{"compound": "LaTh3Cr8Si8", "space_group": "P4/mmm", "method": "PBEsol", "net spin moment [Bohr magnetons per atom]": 0.0}
{"compound": "Mg2Ti(CN2)N2", "space_group": "P2/c", "method": "r²SCAN+rVV10", "net spin moment [Bohr magnetons per atom]": 0.0}
{"compound": "SrAuSnF7", "space_group": "P2/m", "method": "r²SCAN", "net spin moment [Bohr magnetons per atom]": 0.0}
{"compound": "CoBr2", "space_group": "Pna21", "method": "HSE06", "net spin moment [Bohr magnetons per atom]": 0.0}
{"compound": "Ba2MnF7", "space_group": "I4cm", "method": "r²SCAN+U", "net spin moment [Bohr magnetons per atom]": 0.0}
{"compound": "L12 TiCo3", "space_group": "Pm-3m", "method": "r²SCAN", "net spin moment [Bohr magnetons per atom]": 0.7}
{"compound": "cubic SrCrO3", "method": "r²SCAN", "net spin moment [Bohr magnetons per atom]": 0.0}
{"compound": "Ni3AlSi2", "space_group": "P6/mmm", "method": "r²SCAN", "net spin moment [Bohr magnetons per atom]": 0.0}
{"compound": "CaGaSb2", "space_group": "R-3m", "method": "r²SCAN", "net spin moment [Bohr magnetons per atom]": 0.0}
{"compound": "SrTa3O4", "space_group": "Cmmm", "method": "r²SCAN", "net spin moment [Bohr magnetons per atom]": 0.0}
{"compound": "PbZrO3", "space_group": "Pbam", "method": "r²SCANh", "net spin moment [Bohr magnetons per atom]": 0.0}
{"compound": "CsLiFeCrV2O9", "space_group": "P21/m", "method": "r²SCAN", "remark": "the magnetic order is undecided", "net spin moment [Bohr magnetons per atom]": 0.1}